When monoclinic AuCa2P (P21/m) is calculated with r²SCAN shifted to the HSE06 gap, the refractive index at 589 nm (along c) is 3.61, the refractive index at 589 nm (perpendicular to the bc plane) is 4.74 and the refractive index at 589 nm (along b) is 4.82.

When monoclinic HSeZn (C2/m) is calculated with r²SCAN+rVV10 shifted to the HSE06 gap, the refractive index at 589 nm (perpendicular to the ab plane) is 2.14, the refractive index at 589 nm (along b) is 2.32 and the refractive index at 589 nm (at 3° from a) is 2.34.